| compound | symmetry | case | theory | remark | result |
|---|---|---|---|---|---|
| cubic AlZr3 | Pm-3m, No. 221 | Cl_i | DFT-r2SCAN | - | relaxation volume (216-site supercell) 26.1 Å³; distance from the defect atom to the nearest Zr atom 2.41 Å |
| added Cu atom in a-ZnSnO3 | - | q = +2, mean over supercells | DFT-r2SCAN | a learned potential made the glass | Bader charge of Cu (at the transition state of migration) 1.08 e; net spin moment (at the transition state of migration) 1 μB; distance from Cu to its nearest atom (at the transition state of migration) 1.85 Å; strain energy of the glass (at the transition state of migration) 3.31 eV |